compound, case, method, remark, "forward-switching intrinsic Ec, from the steepest gradient of the energy–polarization path [MV/cm]", "homogeneous-switching coercive field from the path's steepest slope, backward [MV/cm]"
polar orthorhombic (Pca21) HfO2 with S on 3.12% of the anion sites, "stress-free, Hf32O62S2 cell, uniform polarization reversal with the polar and spacer layers swapping roles", r2SCAN+rVV10, this method missed its lab check; real films switch at far lower fields, 16.2, 14.9
polar orthorhombic (Pca21) ZrO2 with Y on 6.25% of the cation sites and Cl on 3.12% of the anion sites, "stress-free, one quasi-random Zr30Y2O62Cl2 cell, uniform polarization reversal through the tetragonal structure", r2SCAN, the same calculation in r2SCAN+rVV10 missed its lab check; real films switch at far lower fields, 11.2, 8.8